First-principles data

According to r2SCAN, cubic lanthanum cobalt carbide La4CoC3 (Pm-3m, cubic) has a bulk modulus of 82 GPa.